Q: What does PBEsol give for trigonal MgCd2ZnO4 [P3m1, no. 156]?
A: The elastic stiffness c44 is 19.47 GPa.